With r2SCAN meta-GGA, we obtain for monoclinic InAgCu in Cc (remark: doubtful: the cell and its end members may not have kept one structure) an energy of mixing from Ag2In and Cu2In in the C2/c structure of 15.22 meV/atom.